Calculated properties

Calculations on Fe4Ir3Ni [C2/m] with PBEsol (remark: not the ground state) yield a lattice constant a of 5.200 Å, a lattice constant b of 5.198 Å and a lattice constant c of 7.631 Å. Calculations on a (110)-oriented HfTiCoIn surface [P4mm, No. 99] (d_slab = 8.4 Å) with PBEsol yield a surface energy of 1.46 J/m². Calculations on MgSc2Sn2 [P4/mbm, No. 127] with PBEsol yield a density of states within about 0.2 eV of the Fermi level of 0.445 states/eV per atom, a shear modulus (Hill average) of 46.34 GPa, a Young's modulus (Hill average) of 114.0 GPa, an elastic constant C11 of 118.2 GPa, an elastic constant C12 of 49.44 GPa and an elastic constant C13 of 47.03 GPa. Calculations on a Fe substitutional on Pt (site 7 of 7) in Pt7NiSi8 [Pm, No. 6] (1-in-14 replacement) with r²SCAN yield a substitution energy of 0.80 eV. Calculations on neutral O at an interstitial site in V3P [Pm-3n, No. 223] (32-atom simulation cell) with HSE06 (remark: doubtful: the average over energy may be far from the value at the Fermi level itself, and can even change the other way) yield a density of states within about 0.4 eV of the Fermi level of 0.360 states/eV per atom. Calculations on WZnAl2 [I-4m2, No. 119] with PET-MAD-S 1.6 (machine-learned potential) yield an energy of formation of -0.11 eV per atom. Calculations on a (0001)-oriented TaZn3 surface [P6_3/mmc, No. 194] (d_slab = 11.1 Å) with PBEsol yield a density of states within about 0.2 eV of the Fermi level of 0.652 states/eV per atom. Calculations on a neutral Pb vacancy in CsPbIrH6 [P3m1, No. 156] (72-atom supercell, referenced to the pure elements) with HSE06 (remark: doubtful: it includes the strain energy of another functional's geometry) yield a defect formation energy of 2.44 eV. Calculations on Heusler MnCo2Si with PBEsol yield a calculated band gap of 0.00 eV. When it is measured, the band gap is 0 eV (full-Heusler, metallic, no gap). Calculations on Pb4SnSTe4 [Cm, No. 8] with LDA (remark: doubtful: it includes the strain energy of another functional's geometry) yield an energy of formation of -0.37 eV per atom. With r²SCAN, we obtain for FrBe2BO3F2 [R32, No. 155] a lattice constant a of 4.464 Å and a lattice constant c of 22.02 Å. With PBEsol, we obtain for a (110)-oriented film of YMnAu4 (~8 Å thick, outermost Au replaced by Pd) a net moment of 0.72 μB per atom.